DFT results

rev-vdW-DF2 run on double-layer MoSSe with AbA BcB stacking order and Se-terminated outer surfaces (planes Se, Mo, S, S, Mo, Se), under a vertical pressure of 2 GPa, sites lettered from the bottom, anions in capitals (remark: not checked against measurements) finished: electrostatic potential jump from the vacuum below to the vacuum above = -105.2 mV, interlayer shear mode (SM) frequency for rigid layers = 26.3 1/cm, interlayer breathing mode of rigid layers = 45.0 1/cm, splitting between the two highest valence bands at K = 110 meV, average electrostatic potential at the top-layer atoms relative to the bottom-layer atoms = -102.7 mV
r2SCAN-D4/SMD//B3LYP-D4 run on Ge–N bond cleavage in GeF3-NHGe(OH)3 (a cluster model of an oxidized germanium nitride surface) by H3PO4 in aqueous solution, 3 further explicit waters, etchant at 1 mol/L, associative path (remark: this method missed its lab check) finished: relative Gibbs energy of intermediate 4 (adduct, 25 °C, separated reactants taken as zero) = -94.0 kJ mol⁻¹, ΔG of TS5 (Ge–N cleavage) vs. separated reactants at 25 °C = -27.7 kJ mol⁻¹, ΔG of the product complex vs. separated reactants (25 °C) = -64.9 kJ mol⁻¹